Computed values

With BLYP, we obtain for Ag2PSbSr2 (space group P-6m2) a theoretical band gap of 0.00 eV.

Calculations on Br2ClCs2IPd (space group Pm) with HSE06 yield a crystallographic density D_x of 3.724 g/cm³, an average nearest-neighbor distance ⟨d_NN⟩ of 2.773 angstrom, a length of lattice vector a of 7.956 angstrom, a b of 4.913 angstrom, a unit cell dimension c of 7.963 angstrom and a lattice angle β of the conventional cell of 95.76 degrees.